Calculated properties

- Sr2ScIrO6 [C2/m], (100)-oriented surface: r2SCAN surface energy 1.35 J/m2
- In3PTe3 [Cm], (010)-oriented surface: r2SCAN surface energy 0.38 J/m2
- CsBSe3 [P21/c], (100)-oriented surface: r2SCAN surface energy 0.16 J/m2
- Zr4Cu3 [I4/mmm], (112)-oriented surface: r2SCAN surface energy 1.82 J/m2
- CaLaPd4Si4 [P4/mmm], (113)-oriented surface: r2SCAN surface energy 1.25 J/m2
- Fe3Ga2 [R-3m], (01-12)-oriented surface: r2SCAN (remark: perhaps lowered by a distortion) surface energy 1.55 J/m2
- Co3Be5 [Cmmm], (111) surface, no spin: r2SCAN surface energy 3.04 J/m2
- Ni5B3 [Cmcm], (001)-oriented surface, no spin: r2SCAN surface energy 1.83 J/m2
- GaCrSe3 [Pnma], (103) surface: r2SCAN surface energy 0.43 J/m2
- AgInS2 [Pna21], (110) surface: r2SCAN (remark: may be polar) surface energy 0.46 J/m2
- Pd3Se2 [R32], (10-14)-oriented surface: r2SCAN+rVV10 surface energy 0.90 J/m2
- Ba6Au3Sb [P21/m], (20-1)-oriented surface: r2SCAN surface energy 0.36 J/m2
- Mn8Ni9Al18Sb [C2/m], (110)-oriented surface: r2SCAN surface energy 1.46 J/m2
- monoclinic NiWO4, (110)-oriented surface: r2SCAN+U+rVV10 surface energy 1.24 J/m2
- La2Rh4In3 [Cmce], (041) surface: r2SCAN surface energy 1.23 J/m2
- LiNb2O5 [Cmmm], (100) surface: r2SCAN surface energy 0.73 J/m2
- CrSn15O32 [Fmmm], (211)-oriented surface: r2SCAN surface energy 1.68 J/m2
- La3NiPt [R3], (10-11)-oriented surface, no spin: r2SCAN surface energy 0.81 J/m2
- Mg2AgGa3 [Pmm2], (100)-oriented surface: r2SCAN surface energy 0.66 J/m2
- La8Sc7MoO24 [P-1], (010)-oriented surface: r2SCAN (remark: may be polar) surface energy 1.47 J/m2
- Ag8InGa7O16 [P1], (-111) surface: r2SCAN (remark: may be polar) surface energy 0.90 J/m2
- Y2MgSe4 spinel, (311)-oriented surface: r2SCAN surface energy 0.68 J/m2
- LaMo6Se8 [R-3], (10-11) surface: r2SCAN surface energy 0.53 J/m2
- Mg5Ag3 [I4/mcm], (110) surface: r2SCAN surface energy 0.93 J/m2